DFT results

formula; symmetry; system; method; remark; result
Mg5Cu; -; (10-10) film, about 9 Å thick ({11-20} on the underlying hexagonal axes), with In for the outermost Mg; GGA-PBEsol; -; computed bandgap energy 0.00 eV
D024 Pd3Ti; -; Au dopant on a Ti site (AuTi) (site 2 of 2), 1 in 12; GGA-PBEsol; doubtful; substitution energy 1.83 eV
Ta8Mo intermetallic; #139; -; r2SCAN+SOC; -; electronic density of states near the Fermi level (within about 0.4 eV) 1.231 states/eV per atom
YGaF6; Fm-3m; (001) surface, 8.1 Å film; HSE; -; computed bandgap energy 7.52 eV
Ni5Cu6; C2/m; -; GGA-PBEsol; -; "lattice parameter a 12.66 Å; lattice constant b 3.506 Å; c-axis lattice parameter 5.561 Å; ρ 9.418 g/cm³; mean nearest-neighbour (NN) spacing 2.457 Å; conventional-cell β 105.5 °"
Ir3Co; I4/mmm; -; DFT-LDA; -; "electronic density of states near the Fermi level (within about 0.2 eV) 1.294 states/eV per atom; ⟨v_F⟩ 3.992 10⁵ m/s; spin polarisation near the Fermi level 2.81 %; max. atomic spin moment m_s 0.879 μB"
Ba2MgAg3Sn4 intermetallic; #21; Bi dopant on a Sn site (BiSn) (site 1 of 3), 1 in 12; HSE; -; substitution energy -0.12 eV
IrCo2Ni; P4/mmm; -; r²SCAN; -; "electronic density of states near the Fermi level (within about 0.4 eV) 0.843 states/eV per atom; spin polarisation near the Fermi level -41.24 %; max. atomic spin moment m_s 2.120 μB"
AgIn4AlSe8 (silver indium aluminum selenide); #111; neutral H at an interstitial site (H_i), 28-atom cell, from the pure elements; DFT-LDA; doubtful: it includes the strain energy of another functional's geometry; formation enthalpy 0.56 eV
Cs2TlMnCl6; Fm-3m; -; GGA-PBEsol; -; "lattice parameter a 10.56 Å; ρ 4.158 g/cm³; mean nearest-neighbour (NN) spacing 2.701 Å; smallest interatomic separation 2.373 Å"
Co2PtNi3Al6 intermetallic; #10; -; r2SCAN+rVV10; doubtful: it includes the strain energy of another functional's geometry; heat of formation -0.68 eV per atom
Nb2MoWSe8; Pm; -; optB88-vdW; doubtful: it includes the strain energy of another functional's geometry; mixing energy relative to NbMoSe4 and NbWSe4 in the R3m structure -1.016 meV/atom
Mg3MnN3 (magnesium manganese nitride); #143; neutral vacant Mn site (VMn), 42-atom cell, from the pure elements; r²SCAN; doubtful: it includes the strain energy of another functional's geometry; formation enthalpy 4.63 eV
AuCuSnBi intermetallic; #156; (11-20) surface plane, 6.5 Å film; DFT-LDA; -; electronic density of states near the Fermi level (within about 0.2 eV) 0.513 states/eV per atom
Sc8SnSb5 (scandium tin antimonide); #82; -; DFT-LDA; -; electronic density of states near the Fermi level (within about 0.4 eV) 0.939 states/eV per atom
Ti4Ni3 intermetallic; #148; Hf dopant on a Ti site (HfTi) (site 1 of 3), 1 in 16; r2SCAN+rVV10; -; electronic density of states near the Fermi level (within about 0.4 eV) 1.181 states/eV per atom